Computed values

At the DFT (LDA) level, TaMo$_{2}$WS$_{8}$ [Imm2] shows a density of states within about 0.4 eV of the Fermi level of 0.254 states/eV per atom.

According to DFT-PBEsol, Ag$_{4}$Cu$_{5}$ [P3m1] has a density of states within about 0.4 eV of the Fermi level of 0.287 states/eV per atom.

According to HSE06+D3(BJ), TaW$_{2}$MoS$_{8}$ [Cm] has a density of states within about 0.4 eV of the Fermi level of 0.174 states/eV per atom.

According to BEEF-vdW, WIrO$_{6}$ [Fm$\bar{3}$m] has a density of states within about 0.4 eV of the Fermi level of 0.528 states/eV per atom.

According to DFT-HSE06, MgYScAl [F$\bar{4}$3m] has a density of states within about 0.4 eV of the Fermi level of 0.480 states/eV per atom.

According to DFT-r2SCAN, Ti$_{3}$Mo [Fm$\bar{3}$m] (remark: doubtful) has a density of states within about 0.4 eV of the Fermi level of 1.292 states/eV per atom, a spin polarisation near the Fermi level of 20.69 % and a largest spin moment on one atom of 1.062 μB.

At the DFT-PBEsol level, the neutral Vac$_\text{Pt}$ defect in YPtSi [Pnma] (calculated in a cell of 24 atoms) shows a density of states within about 0.4 eV of the Fermi level of 0.451 states/eV per atom.

At the HSE03 level, the neutral Sn$_\text{Rh}$ defect in RhPtPdSn [Pmmm] (calculated in a cell of 32 atoms) shows a density of states within about 0.4 eV of the Fermi level of 0.461 states/eV per atom.

At the DFT (LDA) level, Ti$_{2}$Ir$_{6}$B [Fm$\bar{3}$m] shows a density of states within about 0.4 eV of the Fermi level of 0.397 states/eV per atom.

According to r²SCAN+SOC, the neutral Vac$_\text{In}$ defect in Ag$_{6}$InAl [R$\bar{3}$] (calculated in a cell of 32 atoms) has a density of states within about 0.4 eV of the Fermi level of 0.294 states/eV per atom.

According to DFT-r2SCAN, the Ta$_\text{Sc}$ defect (4-fold site) in Sc$_{5}$Si$_{2}$Sb [Fmmm] (site fraction 1/20) has a density of states within about 0.4 eV of the Fermi level of 1.076 states/eV per atom.

According to DFT (LDA), inverse perovskite Sc$_{3}$InN has a density of states within about 0.4 eV of the Fermi level of 0.470 states/eV per atom.

According to DFT-PBEsol, Y$_{6}$Cu$_{4}$AgAu [I4/mmm] has a density of states within about 0.4 eV of the Fermi level of 0.723 states/eV per atom, a Young's modulus (Hill average) of 91.60 GPa, a highest zone-centre vibration of the computed cell of 166.4 cm⁻¹ and an energy of mixing from Y3Cu2Au and Y3Cu2Ag in the P4/mmm structure of -1.642 meV/atom.

At the SOGGA11 level, Nb$_{6}$PtGe [Pm$\bar{3}$] shows a density of states within about 0.4 eV of the Fermi level of 1.207 states/eV per atom.

According to DFT-PBEsol, Mg2Au9 [C2/m] has a density of states within about 0.4 eV of the Fermi level of 0.259 states/eV per atom, a shear modulus (Hill average) of 35.48 GPa, a Young's modulus (Hill average) of 98.48 GPa, a Poisson's ratio (Hill average) of 0.388, a longitudinal speed of sound in a polycrystal of 3.453 km/s and a transverse speed of sound in a polycrystal of 1.479 km/s.

According to OFR2, Hf4Ni3Au [Pm] has a density of states within about 0.4 eV of the Fermi level of 0.696 states/eV per atom.